Calculated properties

- trigonal Cd3Hg3Se5Te (space group P3m1), neutral missing Se atom (v_Se) (site 3 of 5), 36-atom supercell, elemental reference states: PW91 (remark: doubtful: it includes the strain energy of another functional's geometry) ΔEf 2.18 eV
- InGaN2 (space group P3m1), neutral In-on-Ga antisite, 36-atom cell, from the pure elements: SevenNet-l3i5 (machine-learned potential) ΔEf 0.86 eV
- LiFeTiO4 (space group C2), neutral O vacancy (site 3 of 4), 28-atom cell, from the pure elements: DFT (PBE) ΔEf 2.70 eV
- hexagonal ordered W0.5Mo0.5Te2 (space group P-6m2), neutral W on the Mo site (W_Mo), 24-atom supercell, elemental reference states: DFT (PBE) (remark: doubtful: it includes the strain energy of another functional's geometry) ΔEf 0.60 eV
- hexagonal ordered Mo0.5W0.5S2 (space group P-6m2), neutral missing W atom (v_W), 24-atom supercell, elemental reference states: PET-OMat-S+D3(BJ) (machine-learned potential) ΔEf 6.37 eV
- orthorhombic ordered Ga0.8Al0.2P (space group Imm2), neutral Al on the P site (Al_P) (next to 4 Ga), 30-atom supercell, elemental reference states: DFT (PBE) ΔEf 3.02 eV
- InAl2N3 (space group Cmc21), neutral N vacancy (next to 3 Al and 1 In), 24-atom cell, from the pure elements: DFT (PBE) (remark: doubtful: it includes the strain energy of another functional's geometry) ΔEf 4.12 eV
- tetragonal TiPt8 (space group I4/mmm), neutral missing Pt atom (v_Pt) (next to 11 Pt and 1 Ti), platinum-rich, 27 atoms/cell: PET-OMat-S (machine-learned potential) ΔEf 1.55 eV
- trigonal strontium cerate (space group P3m1), neutral missing Sr atom (v_Sr), 45-atom supercell, elemental reference states: SevenNet-l3i5 (machine-learned potential) ΔEf 7.53 eV
- TiSn3Se8 (space group P-3m1), neutral Se vacancy (site 1 of 4), 36-atom cell, from the pure elements: PET-OMAD-S (machine-learned potential) (remark: doubtful: it includes the strain energy of another functional's geometry) ΔEf 1.11 eV
- marcasite-type ruthenium diphosphide (space group Pnnm), neutral missing P atom (v_P), phosphorus-rich, 24 atoms/cell: DFT (PBEsol) ΔEf 3.78 eV
- rhombohedral ordered Ga1.5Al0.5O3 (space group R3), neutral Ga on the Al site (Ga_Al), 40-atom supercell, elemental reference states: r2SCAN meta-GGA ΔEf 3.12 eV
- trigonal Pt3Pd3GeSi2 (space group P31m), neutral missing Si atom (v_Si), 27-atom supercell, elemental reference states: PET-OMAD-S (machine-learned potential) ΔEf 3.03 eV
- orthorhombic Ru3Pt (space group Imm2), neutral missing Ru atom (v_Ru) (next to 3 Pt and 9 Ru), ruthenium-rich, 36 atoms/cell: r2SCAN meta-GGA ΔEf 1.69 eV
- Mg2CdZnO4 (space group P4/mmm), neutral O vacancy (next to 2 Cd and 4 Mg), 32-atom cell, from the pure elements: PBE+D3 (remark: doubtful: it includes the strain energy of another functional's geometry) ΔEf 4.18 eV
- GST124, neutral Te on the Sb site (Te_Sb) (site 2 of 2) in a sheet, 28-atom supercell, elemental reference states: SevenNet-0 (machine-learned potential) ΔEf 0.42 eV
- trigonal YScGaN3 (space group P3m1), neutral missing Ga atom (v_Ga), -3% biaxial (0001) strain, 24-atom supercell, elemental reference states: PET-OMat-S (machine-learned potential) ΔEf 5.60 eV
- tetragonal niobium dioxide (space group I4_1/a), neutral O self-interstitial (O_i), niobium-rich, 24 atoms/cell: r²SCAN+rVV10 (remark: doubtful: it includes the strain energy of another functional's geometry) ΔEf 2.41 eV
- Mo2S3Te (space group P3m1), neutral S vacancy (site 3 of 3), 24-atom cell, from the pure elements: MACE-MPA-0 (machine-learned potential) (remark: doubtful: it includes the strain energy of another functional's geometry) ΔEf 2.65 eV
- rhombohedral CoCu (space group R-3m), neutral missing Co atom (v_Co), cobalt-rich, 32 atoms/cell: MACE-MPA-0 (machine-learned potential) ΔEf 1.27 eV
- monoclinic MgNiO2 (space group C2/m), neutral missing Ni atom (v_Ni) (site 2 of 2), 24-atom supercell, elemental reference states: r²SCAN+rVV10 (remark: doubtful: it includes the strain energy of another functional's geometry) ΔEf 2.37 eV
- rhombohedral HfNbCN (space group R3m), neutral O in an interstitial position (O_i), 28-atom supercell, elemental reference states: r2SCAN meta-GGA (remark: doubtful) ΔEf 0.04 eV
- TaNbAsP (space group Imm2), neutral Nb vacancy, 36-atom cell, from the pure elements: MACE-MPA-0 (machine-learned potential) ΔEf 2.56 eV
- triclinic In4YGaAl6N12 (space group P1), neutral missing N atom (v_N) (site 8 of 12), 24-atom supercell, elemental reference states: r²SCAN+D3(BJ) ΔEf 5.33 eV
- marcasite FeS2 (space group Pnnm), neutral Fe vacancy, 24-atom cell, Fe-rich: WC (remark: doubtful: it includes the strain energy of another functional's geometry) ΔEf 3.19 eV
- trigonal ordered WS0.5Se1.5 (space group P3m1), neutral missing W atom (v_W) (next to 3 S and 3 Se), 24-atom supercell, elemental reference states: DFT (PBEsol) (remark: doubtful: it includes the strain energy of another functional's geometry) ΔEf 5.42 eV
- trigonal Ga2AlN3 (space group P3m1), neutral missing N atom (v_N) (site 4 of 6), 48-atom supercell, elemental reference states: DFT (PBEsol) ΔEf 5.69 eV
- orthorhombic nickel trialuminide (space group Cmmm), neutral missing Ni atom (v_Ni), nickel-rich, 48 atoms/cell: DFT (PBE) (remark: doubtful: it includes the strain energy of another functional's geometry) ΔEf 1.58 eV
- ZrWN2 (space group P-6m2), neutral N vacancy (next to 3 W and 2 Zr), 32-atom cell, from the pure elements: DFT (PBE) (remark: doubtful: it includes the strain energy of another functional's geometry) ΔEf 1.36 eV
- HfTiV2O8 (space group Cmm2), neutral Ti-on-V antisite (site 1 of 2), 24-atom cell, from the pure elements: r2SCAN meta-GGA (remark: doubtful: it includes the strain energy of another functional's geometry) ΔEf -2.01 eV
- orthorhombic ordered NbAs0.5P0.5 (space group Imm2), neutral missing Nb atom (v_Nb) (next to 2 As and 4 P), 36-atom supercell, elemental reference states: DFT (PBEsol) ΔEf 4.40 eV
- monoclinic Y3Sc4InN8 (space group Pm), neutral Y on the Sc site (Y_Sc) (site 3 of 4), 32-atom supercell, elemental reference states: MACE-MPA-0 (machine-learned potential) ΔEf 0.48 eV